{"compound": "FeIrO4", "space_group": "I41md, #109", "method": "r2SCAN+U", "volume [Å³/atom]": 10.6}
{"compound": "Ag9AlS6", "space_group": "P1, #1", "method": "r2SCAN meta-GGA", "electron mass (at 17° from [1−10]) [m_e]": 0.13, "electron mass (at 26° from the normal to the ac plane) [m_e]": 0.16, "electron mass (along c) [m_e]": 0.18}
{"compound": "NbSnTi", "space_group": "I4/mmm, #139", "method": "r2SCAN meta-GGA", "states at Fermi level with spin-orbit coupling [per eV per atom]": 0.60}
{"compound": "C18H20N4O4", "space_group": "P1, #1", "method": "r2SCAN+rVV10", "bulk modulus [GPa]": 16}
{"compound": "Li3NpRh2S6", "space_group": "C2/m, #12", "method": "r2SCAN meta-GGA", "sizes of spin moments (with spin-orbit coupling, Np) [μB]": 3.14}
{"compound": "As2BaSn2", "space_group": "R-3m, #166", "method": "r2SCAN+rVV10", "shear modulus [GPa]": 32.3, "Young's modulus [GPa]": 78.3, "Poisson ratio": 0.21, "density [g/cm³]": 5.96, "hydrostatic bulk modulus [GPa]": 44.7, "universal anisotropy index": 1.6}
{"compound": "MgSb2Sr", "space_group": "Pnma, #62", "method": "r2SCAN+rVV10", "electrons per atom (filled shells, Sb 5s)": 1.8, "band centre from the Fermi level (filled shells, Sb 5s) [eV]": -9.29, "electrons per atom (filled shells, Sb 5p)": 4.3, "band centre from the Fermi level (filled shells, Sb 5p) [eV]": -2.51}
{"compound": "Ca2RhPtGe4", "space_group": "Amm2", "method": "r2SCAN meta-GGA", "calculated band gap [eV]": 0.00}
{"compound": "Cl6KNa2Sc", "space_group": "R3, #146", "method": "r2SCAN+rVV10", "electron density of states mass [m_e]": 31, "effective density of conduction states at 300 K [per cm³]": 4.3e+21, "distance to the next conduction band [eV]": 0.01, "hole mass [m_e]": 21, "hole density of states mass [m_e]": 28, "effective density of valence states at 300 K [per cm³]": 3.7e+21}
{"compound": "ordered AgGa1.5Al1.5", "space_group": "C2/m, #12", "method": "r2SCAN meta-GGA", "formation energy [eV/atom]": 0.12}
{"compound": "As3FeMn3Rh2", "space_group": "Amm2, #38", "method": "r2SCAN meta-GGA", "states at the Fermi level per eV per atom of its element (Mn 3d)": 0.37, "states at the Fermi level per eV per atom of its element (Fe 3d)": 0.83, "states at the Fermi level per eV per atom of its element (Rh 4d)": 0.53, "states at the Fermi level per eV per atom of its element (As 4s)": 0.022, "states at the Fermi level per eV per atom of its element (As 4p)": 0.22}
{"compound": "Cu(C2SO4F3)2·4H2O", "space_group": "P-1, #2", "method": "r2SCAN+U+rVV10", "magnetic moment [μB/atom]": 0.03}